DFT results

Task: estimate the r2SCAN+U result for trigonal NbMn2Sr3O9 (P-3m1, trigonal).
Answer: distance to the next valence band of its spin 1.06 eV

Task: estimate the r2SCAN+U result for orthorhombic VLi2Br2Cl2 (Cmmm, orthorhombic).
Answer: distance to the next valence band of its spin 0.00 eV

Task: estimate the r²SCAN result for trigonal PuRhCdO6 (P-31c, trigonal).
Answer: distance to the next valence band of its spin 0.00 eV

Q: What does r2SCAN+U give for monoclinic Na2MnS2O8 (C2/c, monoclinic)?
A: The distance to the next valence band of its spin is 0.00 eV.

Task: estimate the r2SCAN+rVV10 result for monoclinic UBaK2Te4 (P2/m, monoclinic).
Answer: distance to the next valence band of its spin 0.31 eV

Q: What does r2SCAN+U give for triclinic RhNiF4 (P-1, triclinic)?
A: The distance to the next valence band of its spin is 0.00 eV.

Q: What does r²SCAN give for rhombohedral BiY6O12 (R-3, rhombohedral)?
A: The distance to the next valence band of its spin is 0.01 eV.

Task: estimate the r2SCAN+U result for triclinic K2Mn(SO4)2·2H2O (P-1, triclinic).
Answer: distance to the next valence band of its spin 0.10 eV

Task: estimate the r2SCAN+U result for rhombohedral RhFeCa3O6 (R-3c, rhombohedral).
Answer: distance to the next valence band of its spin 0.00 eV

Task: estimate the r2SCAN+U result for MgFeAlCr3O8 (P1).
Answer: distance to the next valence band of its spin 0.85 eV

Q: What does r2SCAN+U give for orthorhombic Al2MnO4 (Imma, orthorhombic)?
A: The distance to the next valence band of its spin is 0.00 eV.

Q: What does r2SCAN+U+rVV10 give for monoclinic VLi4Br6F (Cm, monoclinic)?
A: The distance to the next valence band of its spin is 0.03 eV.